| compound | symmetry | case | functional | remark | formation energy E_f [eV] |
|---|---|---|---|---|---|
| Hf2Ti3VN6 | Pm | neutral antisite vanadium on the Ti sublattice (site 1 of 3), 24-atom cell, chemical potentials of the pure elements | r2SCAN+rVV10 | doubtful: it includes the strain energy of another functional's geometry | 1.39 |
| Ba2Pt3PdGa4 | C222 | neutral Pd-on-Ga antisite (site 1 of 3), 30-atom cell, from the pure elements | WC | doubtful: it includes the strain energy of another functional's geometry | 0.66 |
| CaRuPb2O6 | P2_1/c | neutral O vacancy (site 1 of 3), 40-atom cell, chemical potentials of the pure elements | DFT-HSE06 | doubtful: it includes the strain energy of another functional's geometry | 1.11 |
| Sr3Mn2FeO9 | P3m1 | neutral antisite Mn on the Sr sublattice (site 3 of 3), 45-atom cell, chemical potentials of the pure elements | DFT-PBEsol | - | 5.17 |
| Nb2MoAl3N6 | P3m1 | neutral N vacancy (next to 1 Mo and 3 Nb), 48-atom cell, from the pure elements | DFT-HSE06 | doubtful: it includes the strain energy of another functional's geometry | 0.16 |
| SnGe11Si4 | P1 | neutral Ge vacancy (site 7 of 11), 32-atom cell, from the pure elements | DFT-HSE06 | doubtful: it includes the strain energy of another functional's geometry | 3.09 |
| MoSiC2 | R3m | neutral Mo vacancy (site 1 of 2), 32-atom cell, chemical potentials of the pure elements | DFT-r2SCAN | - | 2.87 |
| CdHgC4N4S4 | P1 | neutral C self-interstitial, 28-atom cell, chemical potentials of the pure elements | AM05 | doubtful: it includes the strain energy of another functional's geometry | 2.60 |
| PdGa4Al | I4/mcm | neutral antisite Ga on the Al sublattice, 24-atom cell, chemical potentials of the pure elements | PET-OMAD-S (machine-learned potential) | - | 0.16 |
| Ti3TaNb2Ru6 | P-3m1 | neutral Ru vacancy (next to 4 Nb and 4 Ti), 36-atom cell, chemical potentials of the pure elements | BLYP | doubtful: it includes the strain energy of another functional's geometry | 0.46 |
| YPd2Si | P6_3/mmc | neutral Pd self-interstitial, 32-atom cell, chemical potentials of the pure elements | MS1 | doubtful: it includes the strain energy of another functional's geometry | -0.30 |
| TaMo2S6 | - | neutral Mo vacancy (site 1 of 2) in a sheet, 27-atom cell, from the pure elements | DFT-r2SCAN | - | 6.82 |
| Ta4Ni5Sn5 | I-4 | neutral Sn vacancy (9-fold site), 28-atom cell, from the pure elements | DFT-HSE06 | doubtful: it includes the strain energy of another functional's geometry | 5.00 |
| Zr6CoAs2 | P31m | neutral As vacancy, 27-atom cell, chemical potentials of the pure elements | DFT-HSE06 | doubtful: it includes the strain energy of another functional's geometry | 5.25 |
| CdZnIn4O8 | C2/m | neutral In vacancy (6-fold site), 28-atom cell, chemical potentials of the pure elements | r2SCAN+rVV10 | - | 9.29 |
| La4AsTe7 | P-4m2 | neutral H interstitial, 24-atom cell, chemical potentials of the pure elements | PET-OMat-S (machine-learned potential) | - | 1.19 |
| Fe2GaAl | Fm-3m | neutral antisite Al on the Ga sublattice, 32-atom cell, chemical potentials of the pure elements | DFT-PBEsol | - | -0.50 |
| BaRuSbO6 | P312 | neutral Ba self-interstitial, 27-atom cell, chemical potentials of the pure elements | DFT-HSE06 | doubtful: it includes the strain energy of another functional's geometry | -3.97 |
| Mg2YSnN | P4/mmm | neutral Mg self-interstitial, 30-atom cell, chemical potentials of the pure elements | PET-OMat-S (machine-learned potential) | - | 2.71 |
| Fe2Pt3Ni3 | Pmmm | neutral antisite Ni on the Fe sublattice, 32-atom cell, chemical potentials of the pure elements | DFT-r2SCAN | - | 0.69 |
| YLuNb2O8 | P2 | neutral O vacancy (site 4 of 4), 24-atom cell, chemical potentials of the pure elements | LAK | doubtful: it includes the strain energy of another functional's geometry | 6.20 |
| BaVO2H | P4/mmm | neutral Ba vacancy, 30-atom cell, chemical potentials of the pure elements | r2SCAN+D3(BJ)-ATM | - | 5.11 |
| CaSnN2 | I-42d | neutral Ca interstitial, 32-atom cell, from the pure elements | DFT-HSE06 | doubtful: it includes the strain energy of another functional's geometry | 2.76 |
| Ga3AlPAs3 | Pmm2 | neutral P-on-Al antisite, 32-atom cell, from the pure elements | mBEEF | doubtful: it includes the strain energy of another functional's geometry | 3.57 |